First-principles data

Compound, Symmetry, System, Functional, Remark, Isotropic ²⁹Si hyperfine parameter A_iso [MHz], ²⁹Si anisotropic hyperfine parameter b (with A∥ = a + 2b) [MHz]
diamond cubic Si, Fd-3m, "Sb on Si's site next to interstitial C, charge 0, spin 1/2, about Cs symmetry, nucleus: Si with 1 C at 1.77 Å, 2 Si at 2.31 Å and 1 Sb at 2.67 Å, 2.74 Å from the atom with the most spin", PBEsol on HSE06 geometries, the isotropic part lacks core polarization, -26.3, 0.41